First-principles data

the product complex of the gas-phase silylation V(N(CH3)2)4 + SiH4 → V(N(CH3)2)3(SiH3) + HN(CH3)2, doublet
functional: ωB97X-D3(BJ)
H-N distance (bond that the reaction forms): 1.01 Å
H-N Mayer bond order (bond that the reaction forms): 0.94

activated complex in the gas-phase addition reaction between CrO2Cl2 and NH3 that gives Cr(NH2O)(OH)Cl2, step 1 of the 2-step triplet mechanism
functional: ωB97X-D3(BJ)
H-N distance (bond that the reaction breaks): 1.02 Å
H-N Mayer bond order (bond that the reaction breaks): 0.93
H-O distance (bond that the reaction forms): 2.27 Å
H-O Mayer bond order (bond that the reaction forms): 0.00
N-O distance (bond that the reaction forms): 3.88 Å
N-O Mayer bond order (bond that the reaction forms): 0.00

reactant complex of the gas-phase protolysis Nb(N(CH3)2)5 + N2H4 → Nb(N(CH3)2)4(NH2NH) + HN(CH3)2, singlet state
functional: ωB97X-D3(BJ)
H-N distance (bond that the reaction forms): 2.39 Å
H-N Mayer bond order (bond that the reaction forms): 0.00

exit-channel complex of the gas-phase protolysis Sb(N(CH3)2)3 + N2H4 ⟶ Sb(N(CH3)2)2(NH2NH) + HN(CH3)2, singlet state
functional: ωB97X-D3(BJ)
H-N distance (bond that the reaction forms): 1.01 Å
H-N Mayer bond order (bond that the reaction forms): 0.96

product complex of the gas-phase protolysis Co(Me-amd)2 + HCl → Co(Me-amd)Cl + HMe-amd, quartet; HMe-amd: N,N'-dimethylacetamidine, Me-amd: N,N'-dimethylacetamidinate
functional: ωB97X-D3(BJ)
H-N distance (bond that the reaction forms): 1.02 Å
H-N Mayer bond order (bond that the reaction forms): 0.91